Compound	Case	Functional	Remark	Result
clean rhodium (111) surface	ordered monolayer of the phosphonic acid C10H6F17O3P (R-PO(OH)2 → RPO3* + H2, R = 1H,1H,2H,2H-perfluorodecyl), coverage 2.68 molecules nm⁻², 1 per surface cell	rev-vdW-DF2	not checked against measurements	per-molecule reaction energy ΔEr (from the uncoated surface and gaseous reactant, ΔEr < 0 favorable) -1.47 eV; areal reaction energy ΔE/A (uncoated surface and gas as reference, ΔE < 0 favorable) -3.9 eV/nm²; bare-substrate work function 5.45 eV
clean tantalum (110) surface	ordered monolayer of the phosphonic acid C4H11O3P (R-PO(OH)2 → RPO3* + H2, R = butyl), coverage 4.35 molecules nm⁻², 1 per surface cell	rev-vdW-DF2	not checked against measurements	per-molecule reaction energy ΔEr (from the uncoated surface and gaseous reactant, ΔEr < 0 favorable) -4.08 eV; areal reaction energy ΔE/A (uncoated surface and gas as reference, ΔE < 0 favorable) -17.7 eV/nm²; bare-substrate work function 5.03 eV
hydroxylated rutile SnO2(110), with 4.7 terminal OH and 4.7 bridging OH per nm²	ordered monolayer of the aminosilane C10H17NSi (O-H* + R-SiMe2(NMe2) → O-SiMe2R* + HNMe2, R = phenyl), coverage 3.11 molecules nm⁻², 2 per surface cell	BEEF-vdW on rev-vdW-DF2 geometries	not checked against measurements; sensitive to the slab's thickness	per-molecule reaction energy ΔEr (from the uncoated surface and gaseous reactant, ΔEr < 0 favorable) -0.05 eV
clean platinum (111) surface	ordered monolayer of the sulfonic acid C10H5F17O3S (R-SO3H → RSO3* + ½ H2, R = 1H,1H,2H,2H-perfluorodecyl), coverage 2.5 molecules nm⁻², 1 per surface cell	r²SCAN+rVV10 on rev-vdW-DF2 geometries	not checked against measurements	per-molecule reaction energy ΔEr (from the uncoated surface and gaseous reactant, ΔEr < 0 favorable) -1.38 eV; bare-substrate work function 5.84 eV
clean NiAl(110) surface	ordered monolayer of the carboxylic acid C5H10O2 (R-COOH → RCOO* + ½ H2, R = butyl), coverage 3.46 molecules nm⁻², 2 per surface cell	r²SCAN+rVV10 on rev-vdW-DF2 geometries	not checked against measurements	per-molecule reaction energy ΔEr (from the uncoated surface and gaseous reactant, ΔEr < 0 favorable) -1.74 eV; bare-substrate work function 4.86 eV
bare Mo(110)	ordered monolayer of the alcohol C10H5F17O (R-OH → RO* + ½ H2, R = 1H,1H,2H,2H-perfluorodecyl), 2.86 molecules per nm², 1 per cell	BEEF-vdW on rev-vdW-DF2 geometries	not checked against measurements	per-molecule reaction energy ΔEr (from the uncoated surface and gaseous reactant, ΔEr < 0 favorable) -2.29 eV; bare-substrate work function 4.79 eV
clean AlN(10-10) surface	ordered monolayer of the carboxylic acid C12H24O2 (R-COOH → RCOO* + H*, R = undecyl, H* on a surface anion), coverage 4.32 molecules nm⁻², 2 per surface cell	r²SCAN+rVV10 on rev-vdW-DF2 geometries	not checked against measurements	per-molecule reaction energy ΔEr (from the uncoated surface and gaseous reactant, ΔEr < 0 favorable) -4.98 eV
bare m-ZrO2(001) surface	ordered monolayer of the amine C8H19N (R-NH2 → RNH2*, R = octyl), coverage 3.73 molecules nm⁻², 1 per surface cell	BEEF-vdW on rev-vdW-DF2 geometries	not checked against measurements; the surface may rebuild to a lower form	per-molecule reaction energy ΔEr (from the uncoated surface and gaseous reactant, ΔEr < 0 favorable) -1.54 eV